{"compound": "CsTl3Cd2Ti2O8", "space_group": "P-4", "method": "BEEF-vdW", "remark": "doubtful: the cell and its end members may not have kept one structure", "enthalpy of mixing ΔH_mix from the I-4 end members Cs2CdTiO4 and Tl2CdTiO4 [meV per atom]": 3.214}
{"compound": "Cs3TlCd2Ti2O8", "space_group": "P-4", "method": "r2SCAN meta-GGA", "remark": "doubtful: the cell and its end members may not have kept one structure", "enthalpy of mixing ΔH_mix from the I-4 end members Cs2CdTiO4 and Tl2CdTiO4 [meV per atom]": 1.606}